First-principles data

[r2SCAN] triclinic Na₄CuF₆ [P-1]: E_form = -2.63 eV/atom
[r2SCAN+U] orthorhombic CsOsWO₆ [Imma]: volume = 15.0 Å^3/atom
[r2SCAN+rVV10] orthorhombic LaVO₃: magnetic moment = 0.00 Bohr magnetons per atom
[r2SCAN+rVV10] Gd2Cu5Ga12 [I4/mmm]: computed energy gap = 0.00 eV
[r2SCAN+rVV10] AgBiSe2 [P3m1]: shear modulus μ = 10 GPa, Young's modulus E = 28 GPa
[HSE06] orthorhombic BiMg₂VO₆ [Cmcm]: computed min. direct gap = 4.69 eV
[PBEsol+DMFT at 600 K] perovskite KCoF3 [Pm-3m], double counting: following, kelvin: 600: magnetic-ion PDOS normalized to the total DOS at the poorer DMFT gap edge (0 when the gap is absent or determined by a wide band) = 96 %, mean long-time local moment on cobalt in dynamical mean-field theory = 2.9 μB
[r2SCAN] YPtP [P-6m2]: density ρ = 9.16 g/cm3, energy relative to the most stable decomposition products = -70 meV per atom, cohesive energy of the solid = 5.91 eV/atom, N(E_F) = 0.36 per eV per atom
[PBE] orthorhombic Hf₅TaTe₂S [Amm2]: density ρ = 12.41 g/cm3, energy relative to the most stable decomposition products = 224 meV per atom, cohesive energy of the solid = 5.79 eV/atom, N(E_F) = 0.70 per eV per atom
[r2SCAN] tetragonal Ag₅(PO₄)Se [P4/nmm]: density ρ = 6.88 g/cm3, energy relative to the most stable decomposition products = -40 meV per atom, cohesive energy of the solid = 3.85 eV/atom
[r2SCAN] Ba2Gd2O5 [R-3m]: density ρ = 7.21 g/cm3, cohesive energy of the solid = 6.19 eV/atom
[r2SCAN] Ta14Re2PdSe2 [I4/mmm]: volume = 17.9 Å^3/atom
[an independent-particle absorption spectrum (r2SCAN+rVV10, shifted to HSE06's gap)] rhombohedral Al₃RhO₆ [R-3], gap: HSE06, wavelength: 589, thickness: 500: computed optical absorption edge minus bandgap = 0.02 eV, difference in optical absorption threshold between polarizations = 0.04 eV, α(589 nm) = 0.00 per μm, maximum theoretical power conversion efficiency (PCE) of a solar absorber layer 500 nm thick = 0.0 %, n at 589 nm = 2.03, optical birefringence at 589 nm = 0.004
[PBE] cubic Li₄YF₇ [F-43m]: E_form = -3.34 eV/atom
[optB86b-vdW] triclinic PdTe₂Cl₆ [P-1]: magnetic moment = 0.00 Bohr magnetons per atom
[r2SCAN] LiW6Ge [Pm-3]: volume = 15.1 Å^3/atom